Simulation summary

| formula | symmetry | theory | remark | κL anisotropy (max/min) at 300 K from the r²SCAN phonon BTE | smallest eigenvalue of the κL tensor at 300 K (r2SCAN-BTE) [W m-1 K-1] | average lattice thermal conductivity at 300 K from the Boltzmann transport equation with r2SCAN [W m-1 K-1] |
|---|---|---|---|---|---|---|
| monoclinic La₂SnTe | C2/c, no. 15 | Boltzmann equation in r2SCAN | without scattering by electrons; metallic, and in good metals electrons carry most of the heat; the lattice part leaves out scattering by electrons, so may be too high | 1.13 | 12.24 | 13.15 |